{"formula": "the aqueous equilibrium [Cd(H2O)7]²⁺ + C2H3N3 ⇌ [Cd(C2H3N3)(H2O)5]²⁺ + 2 H2O", "case": "ligand, in any protonation state: 1,2,4-triazole", "xc": "ωB97M-V/C-PCM//B3LYP-D4 with no outer waters", "remark": "the same calculation in ωB97M-V/SMD missed its lab check", "base-10 logarithm of the binding constant K at 25 °C": 3.6}
{"formula": "formation of [Cd(C6H5O7)(H2O)5]⁻ from [Cd(H2O)7]²⁺ and C6H5O7³⁻ with release of 2 H2O in aqueous solution", "case": "ligand, in any protonation state: citrate", "xc": "ωB97M-V/C-PCM//B3LYP-D4 with no outer waters", "remark": "the same calculation in ωB97M-V/SMD missed its lab check", "base-10 logarithm of the binding constant K at 25 °C": 24.9}
{"formula": "[Pb(NH3)5]²⁺(aq) + NH3(aq) ⇌ [Pb(NH3)6]²⁺(aq)", "xc": "DLPNO-CCSD(T)/CBS//B3LYP-D4 plus ωB97M-V/SMD solvation with no outer waters", "remark": "the same calculation in ωB97M-V/SMD missed its lab check; the method's mean absolute error on like measurements is 9.5 log units", "base-10 logarithm of the binding constant K at 25 °C": -3.0}
{"formula": "reaction of [Mn(H2O)6]²⁺ with HPO4²⁻ in water to give [Mn(HPO4)(H2O)5] and H2O", "case": "ligand, in any protonation state: phosphate", "xc": "PBE0-D3(BJ)/SMD//B3LYP-D4 with 12 explicit outer waters", "remark": "the same calculation in ωB97M-V/SMD missed its lab check; the method's mean absolute error on like measurements is 2.2 log units", "base-10 logarithm of the binding constant K at 25 °C": 4.3}
{"formula": "the aqueous equilibrium [La(H2O)9]³⁺ + HO2⁻ ⇌ [La(HO2)(H2O)7]²⁺ + 2 H2O", "case": "ligand, in any protonation state: peroxide", "xc": "ωB97M-V/SMD//B3LYP-D4 with 12 explicit outer waters", "remark": "this method missed its lab check; the method's mean absolute error on like measurements is 1.8 log units", "base-10 logarithm of the binding constant K at 25 °C": 3.8, "standard Gibbs free energy of reaction at 25 °C [kJ mol⁻¹]": -21.9}
{"formula": "the aqueous equilibrium [Ni(H2O)6]²⁺ + C3H5NO2S²⁻ ⇌ [Ni(C3H5NO2S)(H2O)3] + 3 H2O", "case": "ligand, in any protonation state: L-cysteinate", "xc": "r²SCAN-D4/SMD//B3LYP-D4 with no outer waters", "remark": "the same calculation in ωB97M-V/SMD missed its lab check; the method's mean absolute error on like measurements is 8.8 log units", "base-10 logarithm of the binding constant K at 25 °C": 29.9}
{"formula": "the aqueous equilibrium [Pb(NH3)4(H2O)]²⁺ + NH3 ⇌ [Pb(NH3)5]²⁺ + H2O", "xc": "ωB97M-V/SMD//B3LYP-D4 with 12 explicit outer waters plus a DLPNO-CCSD(T) correction found without them", "remark": "the same calculation in ωB97M-V/SMD missed its lab check; the method's mean absolute error on like measurements is 2.3 log units", "base-10 logarithm of the binding constant K at 25 °C": 1.2}
{"formula": "the aqueous equilibrium [Zn(H2O)6]²⁺ + C2H3N3 ⇌ [Zn(C2H3N3)(H2O)5]²⁺ + H2O", "case": "ligand, in any protonation state: 1,2,4-triazole", "xc": "LC-ωPBE-D3(BJ)/SMD//B3LYP-D4 with no outer waters", "remark": "the same calculation in ωB97M-V/SMD missed its lab check; the method's mean absolute error on like measurements is 8.8 log units", "base-10 logarithm of the binding constant K at 25 °C": 2.4}
{"formula": "[Fe(C3H4N2)(H2O)5]^3+ + C3H4N2 <=> [Fe(C3H4N2)2(H2O)4]^3+ + H2O (aqueous)", "case": "ligand, in any protonation state: imidazole", "xc": "ωB97M-V/SMD//B3LYP-D4 with no outer waters", "remark": "this method missed its lab check; the method's mean absolute error on like measurements is 8.1 log units", "base-10 logarithm of the binding constant K at 25 °C": 6.0, "standard Gibbs free energy of reaction at 25 °C [kJ mol⁻¹]": -34.1}
{"formula": "aqueous equilibrium [In(H2O)6]³⁺ + P2O7⁴⁻ ⇌ [In(HP2O7)(OH)(H2O)3]⁻ + 2 H2O", "case": "ligand, in any protonation state: pyrophosphate", "xc": "PBE0-D3(BJ)/SMD//B3LYP-D4 with 12 explicit outer waters", "remark": "the same calculation in ωB97M-V/SMD missed its lab check; the method's mean absolute error on like measurements is 2.2 log units", "base-10 logarithm of the binding constant K at 25 °C": 14.4}
{"formula": "formation of [Ru(C2H3O2)2(H2O)4]⁺ from [Ru(C2H3O2)(H2O)5]²⁺ and C2H3O2⁻ with release of H2O in aqueous solution", "case": "ligand, in any protonation state: acetate", "xc": "PBE0-D3(BJ)/SMD//B3LYP-D4 with 12 explicit outer waters", "remark": "the same calculation in ωB97M-V/SMD missed its lab check; the method's mean absolute error on like measurements is 2.2 log units; a structure keeps a stray imaginary mode", "base-10 logarithm of the binding constant K at 25 °C": 5.1}
{"formula": "formation of [Pd(C3H4N2)(OH)(H2O)2]⁺ from [Pd(H2O)4]²⁺ and C3H3N2⁻ with release of H2O in aqueous solution", "case": "ligand, in any protonation state: imidazole", "xc": "ωB97M-V/SMD//B3LYP-D4 with 12 explicit outer waters plus a DLPNO-CCSD(T) correction found without them", "remark": "the same calculation in ωB97M-V/SMD missed its lab check; the method's mean absolute error on like measurements is 2.3 log units; a structure keeps a stray imaginary mode", "base-10 logarithm of the binding constant K at 25 °C": 24.9}
{"formula": "the aqueous equilibrium [InCl5(H2O)]²⁻ + Cl⁻ ⇌ [InCl6]³⁻ + H2O", "xc": "r²SCAN-D4/SMD//B3LYP-D4 with 12 explicit outer waters", "remark": "the same calculation in ωB97M-V/SMD missed its lab check; the method's mean absolute error on like measurements is 1.9 log units", "base-10 logarithm of the binding constant K at 25 °C": -5.6}
{"formula": "anation of aqueous [IrCl(H2O)5]²⁺ by Cl⁻ yielding [IrCl2(H2O)4]⁺ + H2O", "xc": "ωB97M-V/SMD//B3LYP-D4 with 12 explicit outer waters plus a DLPNO-CCSD(T) correction found without them", "remark": "the same calculation in ωB97M-V/SMD missed its lab check; the method's mean absolute error on like measurements is 2.3 log units", "base-10 logarithm of the binding constant K at 25 °C": 2.1}
{"formula": "formation of [Pd(C6H4N3)(H2O)3]⁺ from [Pd(H2O)4]²⁺ and C6H4N3⁻ with release of H2O in aqueous solution", "case": "ligand, in any protonation state: benzotriazole", "xc": "LC-ωPBE-D3(BJ)/SMD//B3LYP-D4 with no outer waters", "remark": "the same calculation in ωB97M-V/SMD missed its lab check; the method's mean absolute error on like measurements is 8.8 log units", "base-10 logarithm of the binding constant K at 25 °C": 22.3}
{"formula": "reaction of [Al(H2O)6]³⁺ with C2H3O2⁻ in water to give [Al(C2H3O2)(H2O)5]²⁺ and H2O", "case": "ligand, in any protonation state: acetate", "xc": "PBE0-D3(BJ)/SMD//B3LYP-D4 with 12 explicit outer waters", "remark": "the same calculation in ωB97M-V/SMD missed its lab check; the method's mean absolute error on like measurements is 2.2 log units", "base-10 logarithm of the binding constant K at 25 °C": 4.2}
{"formula": "the aqueous equilibrium [Cu(H2O)6]²⁺ + CO3²⁻ ⇌ [Cu(CO3)(H2O)4] + 2 H2O", "case": "ligand, in any protonation state: carbonate", "xc": "r²SCAN-D4/SMD//B3LYP-D4 with no outer waters", "remark": "the same calculation in ωB97M-V/SMD missed its lab check; the method's mean absolute error on like measurements is 8.8 log units", "base-10 logarithm of the binding constant K at 25 °C": 26.5}
{"formula": "displacement of 3 H2O from aqueous [In(H2O)6]³⁺ by one C5H7NO4²⁻ ion to form [In(C5H7NO4)(H2O)3]⁺", "case": "ligand, in any protonation state: L-glutamate", "xc": "ωB97M-V/C-PCM//B3LYP-D4 with no outer waters", "remark": "the same calculation in ωB97M-V/SMD missed its lab check", "base-10 logarithm of the binding constant K at 25 °C": 43.9}
{"formula": "aqueous-phase ligand substitution step [Zn(NH3)(H2O)5]²⁺ + NH3 ⇄ [Zn(NH3)2(H2O)4]²⁺ + H2O", "xc": "ωB97M-V/SMD//B3LYP-D4 with 12 explicit outer waters", "remark": "this method missed its lab check; the method's mean absolute error on like measurements is 1.8 log units", "base-10 logarithm of the binding constant K at 25 °C": 3.4, "standard Gibbs free energy of reaction at 25 °C [kJ mol⁻¹]": -19.2}
{"formula": "binding of the C2H4NO2⁻ anion to [Ce(C2H4NO2)(H2O)7]²⁺ yielding [Ce(C2H4NO2)2(H2O)5]⁺ + 2 H2O in water", "case": "ligand, in any protonation state: glycinate", "xc": "LC-ωPBE-D3(BJ)/SMD//B3LYP-D4 with no outer waters", "remark": "the same calculation in ωB97M-V/SMD missed its lab check; the method's mean absolute error on like measurements is 8.8 log units", "base-10 logarithm of the binding constant K at 25 °C": 9.9}
{"formula": "the aqueous equilibrium [Cu(CN)2(H2O)2]⁻ + CN⁻ ⇌ [Cu(CN)3]²⁻ + 2 H2O", "case": "ligand, in any protonation state: cyanide", "xc": "r²SCAN-D4/SMD//B3LYP-D4 with no outer waters", "remark": "the same calculation in ωB97M-V/SMD missed its lab check; the method's mean absolute error on like measurements is 8.8 log units", "base-10 logarithm of the binding constant K at 25 °C": 10.6}
{"formula": "F⁻ coordination to aqueous [SnF5(H2O)]⁻ that releases H2O and forms [SnF6]²⁻", "xc": "PBE0-D3(BJ)/SMD//B3LYP-D4 with no outer waters", "remark": "the same calculation in ωB97M-V/SMD missed its lab check; the method's mean absolute error on like measurements is 8.8 log units", "base-10 logarithm of the binding constant K at 25 °C": 17.4}
{"formula": "the aqueous equilibrium [Co(H2O)6]³⁺ + C5H7O2⁻ ⇌ [Co(C5H7O2)(H2O)4]²⁺ + 2 H2O", "case": "ligand, in any protonation state: acetylacetonate", "xc": "PBE0-D3(BJ)/SMD//B3LYP-D4 with no outer waters", "remark": "the same calculation in ωB97M-V/SMD missed its lab check; the method's mean absolute error on like measurements is 8.8 log units; a ligand is largely a radical, so the oxidation state is only formal", "base-10 logarithm of the binding constant K at 25 °C": 38.8}
{"formula": "aqueous-phase ligand substitution step [Pd(H2O)4]²⁺ + C3H4N2 ⇄ [Pd(C3H4N2)(H2O)3]²⁺ + H2O", "case": "ligand, in any protonation state: imidazole", "xc": "r²SCAN-D4/SMD//B3LYP-D4 with no outer waters", "remark": "the same calculation in ωB97M-V/SMD missed its lab check; the method's mean absolute error on like measurements is 8.8 log units", "base-10 logarithm of the binding constant K at 25 °C": 13.9}